Calculated properties

Calculations on a neutral vacant zinc site in W₂Rh₃Zn (No. 123) (relative to the pure elements, supercell of 24 atoms) with SOGGA (remark: doubtful: it includes the strain energy of another functional's geometry) yield an E_form of 2.80 eV.

Calculations on a neutral vacant germanium site (next to 3 Si and 1 Sn) in ordered Sn₀.₂Ge₀.₆Si₀.₂ (No. 8) (relative to the pure elements, supercell of 30 atoms) with vdW-DF3-opt2 (remark: doubtful: it includes the strain energy of another functional's geometry) yield an E_form of 1.03 eV.

Calculations on a neutral vacant selenium site (next to 1 Cd and 3 Hg) in ordered Cd₀.₅Hg₀.₅S₀.₂₅Se₀.₇₅ (No. 160) (relative to the pure elements, supercell of 32 atoms) with revTPSS (remark: doubtful: it includes the strain energy of another functional's geometry) yield an E_form of 1.91 eV.

With r2SCAN, we obtain for a neutral cobalt-on-rhodium antisite in Rh₄Co (No. 87) (30-atom cell, Co-rich growth conditions) (remark: doubtful) an E_form of 0.11 eV.

With r2SCAN, we obtain for a neutral vacant iron site in Fe₂CoGa (No. 123) (relative to the pure elements, supercell of 32 atoms) an E_form of 1.62 eV.

Calculations on a neutral H interstitial in YRhGe (Pnma) (24-atom cell, from the pure elements) with SOGGA11 (remark: doubtful: it includes the strain energy of another functional's geometry) yield an E_form of 0.06 eV.

With r2SCAN+D3(BJ), we obtain for a neutral vacant antimony site (site 1 of 2) in ordered InAs₀.₅Sb₀.₅ (No. 1) (relative to the pure elements, supercell of 32 atoms) (remark: doubtful: it includes the strain energy of another functional's geometry) an E_form of 2.70 eV.

Calculations on a neutral vacant palladium site (site 1 of 4) in Pd₇In₃ (No. 12) (30-atom cell, Pd-rich growth conditions) with r2SCAN yield an E_form of 1.25 eV.

With TM, we obtain for a neutral phosphorus-on-aluminum antisite (site 5 of 6) in Al₆P₃AsSb₂ (No. 6) (relative to the pure elements, supercell of 24 atoms) an E_form of 2.52 eV.

With PBEsol, we obtain for a neutral Cl vacancy in MnN4H8Cl2 (C2/m) (45-atom cell, from the pure elements) an E_form of 3.97 eV.

With HSE06, we obtain for a neutral vacant bismuth site in AuNiBi₂ (No. 164) (relative to the pure elements, supercell of 36 atoms) (remark: doubtful: it includes the strain energy of another functional's geometry) an E_form of 1.54 eV.

Calculations on a neutral vacant selenium site (next to 4 Hg) in CdHg₅Se₂Te₄ (No. 8) (relative to the pure elements, supercell of 36 atoms) with PBEsol yield an E_form of 1.45 eV.

Calculations on neutral interstitial phosphorus in BaGaP₂O₈ (No. 12) (relative to the pure elements, supercell of 36 atoms) with vdW-DF2 (remark: doubtful: it includes the strain energy of another functional's geometry) yield an E_form of -3.10 eV.

With r2SCAN, we obtain for a neutral Al vacancy (site 2 of 6) in Al6BP7 (R3m) (42-atom cell, from the pure elements) an E_form of 5.41 eV.

With SevenNet-0+D3(BJ) (machine-learned potential), we obtain for a neutral lithium interstitial defect in ordered BaZr₀.₅Ti₀.₅O₃ (No. 225) (relative to the pure elements, supercell of 40 atoms) an E_form of 0.56 eV.

With SevenNet-0 (machine-learned potential), we obtain for a neutral Ru vacancy in Zr4RuPd (P4/mmm) (24-atom cell, from the pure elements) an E_form of 2.04 eV.